Calculated properties

According to PBEsol, La₂NiAlO₆ (space group P4/mmm) has a density of electronic states g(E) within roughly 0.2 eV on either side of the Fermi level of 0.099 states/eV per atom, a spin polarization ratio near the Fermi energy of 0.50 % and a largest atomic spin magnetic moment of 0.156 Bohr magnetons.